Computed values

C8H4O4Sn (C2) / r²SCAN+rVV10 and r²SCAN (remark: signs depend on the cell's orientation) / piezoelectric matrix element e14 (stress-charge form) -0.05 C/m² / piezoelectric matrix element e16 (stress-charge form) 0.14 C/m² / piezoelectric matrix element e21 (stress-charge form) 0.21 C/m² / piezoelectric matrix element e22 (stress-charge form) 0.12 C/m² / piezoelectric matrix element e23 (stress-charge form) -0.04 C/m² / piezoelectric matrix element e25 (stress-charge form) 0.00 C/m²
AsCu2O7V (Cm) / r²SCAN and HSE06 (remark: signs depend on the cell's orientation) / piezoelectric matrix element e11 (stress-charge form) 1.27 C/m² / piezoelectric matrix element e12 (stress-charge form) 0.23 C/m² / piezoelectric matrix element e13 (stress-charge form) 0.13 C/m² / piezoelectric matrix element e15 (stress-charge form) -0.31 C/m² / piezoelectric matrix element e24 (stress-charge form) -0.18 C/m² / piezoelectric matrix element e26 (stress-charge form) 0.00 C/m²